Crystal; Symmetry; Case; Method; Result
B-Ta2O5; C2/c, #15; Se_Ta center, site fraction 1/12; DFT (r2SCAN); "net spin magnetization integrated over the cell 1 μ_B; largest single-site spin moment (m_max) 0.166 μ_B"
Co3Ni5; Cmmm; -; optB88-vdW; net magnetization 0.99 μB/atom
In3Ga5P5As3; Pmm2; neutral As vacancy (next to 4 In), 32-atom cell; hybrid DFT (HSE06); "calculated maximum bandgap in the neighbourhood of the Fermi energy 0.390 eV; calculated highest occupied to lowest unoccupied eigenvalue gap 0.000 eV"
tetragonal AlCoFe4; P4/mmm, #123; Al_Fe^{×} center (14-fold site), 24 atoms per supercell; DFT (PBEsol); "mean density of states in a window of roughly ±0.4 eV centred on E_F 0.883 states/eV per atom; spin polarisation near the Fermi level -0.69 %; net spin magnetization integrated over the cell 36.21 μ_B; largest single-site spin moment (m_max) 2.529 μ_B"